DFT results

Compound & Space group & Theory & Result \\
\hline
Cs$_{4}$KCuO$_{2}$S & P4/mmm & r²SCAN+rVV10 & electron effective mass in the ab plane 0.93 m_e; m$_{e}$*[001] 0.49 m_e \\
TlAgCrCl6 & C2 & r²SCAN+U+rVV10 & conduction-band effective mass at 16° from [101] 7.8 m_e; m$_{e}$* along b 13 m_e; conduction-band effective mass at 16° from [10−1] 14 m_e \\
K$_{2}$MgPd$_{2}$O$_{6}$ & C2/m & r2SCAN & conduction-band effective mass at 19° from [10−1] 1.4 m_e; m$_{e}$* along b 1.9 m_e; conduction-band effective mass at 8° from [101] 8.1 m_e \\
Cs$_{2}$EuI$_{2}$Cl$_{2}$ & I4/mmm & r²SCAN+rVV10 & electron effective mass in the ab plane 0.44 m_e \\
monoclinic PaScPb$_2$O$_6$ & No. 12 & r2SCAN & conduction-band effective mass 4° off the bc-plane normal 0.25 m_e; m$_{e}$* along b 0.41 m_e; electron mass 4° off the c-axis 0.71 m_e \\
ZrTiRh$_{2}$Bi$_{2}$ & Pm & r2SCAN & m$_{e}$* (⊥ ab) 1.6 m_e; m$_{e}$* along b 2.1 m_e; conduction-band effective mass along a 2.2 m_e \\
AcP$_{3}$N$_{6}$ & Ibam & r2SCAN & m$_{e}$*[001] 0.54 m_e; conduction-band effective mass along a 0.82 m_e; m$_{e}$* along b 1.0 m_e \\
RbBiP$_{2}$S$_{6}$ & P2$_{1}$ & r²SCAN+rVV10 & m$_{e}$* along b 2.4 m_e; conduction-band effective mass 9° off the bc-plane normal 7.8 m_e; electron mass 9° off the c-axis 21 m_e \\
Li$_{2}$Sr$_{5}$Cl$_{12}$ & C2/m & r²SCAN+rVV10 & electron mass 7° off the c-axis 0.53 m_e; m$_{e}$* perpendicular to that axis 0.46 m_e \\
Rb2Pu3TiO12 & R-3m & r2SCAN & electron effective mass in the ab plane 27 m_e \\
C10H12N2 & Cc & r²SCAN+rVV10 & effective electron mass at 2° to the a direction 2.5 m_e; m$_{e}$* along b 8.5 m_e \\
Cs$_{2}$TcI$_{5}$Cl & I4mm & r²SCAN+rVV10 & electron effective mass in the ab plane 3.3 m_e; m$_{e}$*[001] 2.3 m_e \\
C$_{12}$H$_{8}$N$_{2}$O$_{6}$S & Pmn2$_{1}$ & r²SCAN+rVV10 & m$_{e}$*[001] 2.3 m_e; m$_{e}$* along b 3.8 m_e \\
Zn$_{5}$Te$_{4}$S & Imm2 & r²SCAN+rVV10 & conduction-band effective mass along a 0.15 m_e; m$_{e}$*[001] 0.15 m_e; m$_{e}$* along b 0.16 m_e \\
NaAgSe & P4/nmm & r2SCAN & electron effective mass in the ab plane 0.12 m_e; m$_{e}$*[001] 0.18 m_e \\
Na$_{3}$Cr$_{3}$TiSe$_{8}$ & R-3m & r2SCAN & electron effective mass in the ab plane 0.59 m_e; m$_{e}$*[001] 32 m_e \\